At the r2SCAN level, the (100) surface plane of Nb₈Cr₂O₇ in I4/mmm, tetragonal (no spin) shows a vacuum work function of 3.56 eV.
At the r2SCAN level, ThCr2Si2-type BaCo2As2 in I4/mmm shows a volume of 19.8 Å³/atom.
At the r2SCAN level, TiW2O6 in P21/c shows a mass per unit volume of 8.64 g/cm^3, an energy above the convex hull of competing phases of 30 meV per atom, a cohesive energy of the solid of 6.67 eV/atom and a Fermi-level density of states of 0.19 per eV per atom.
At the r2SCAN level, Ge₃O₅ in Pmmn, orthorhombic shows a ΔEf of -1.53 eV/atom.
According to r2SCAN+U, W2O5 in C2/c has a maximum local magnetic moment of 0.36 μ_B, a Js of 0.00 T and a min(E_non-FM) − EFM of -11 meV per magnetic atom.
According to an optimally tuned hybrid (PBE-based), needle-like HfSrSe₃ has a tuned SR EXX fraction of 36.2 % and a Wannier spread Ω of the orbital used for tuning of 2.62 Å².
According to r2SCAN, the (011̄2) surface plane of Sn₄Ba₃Ge₂ in P3m1, trigonal has an E_surf of 0.59 J/m².
At the r2SCAN level, Ca4Ga5As in Pm shows a volume of 22.7 Å³/atom.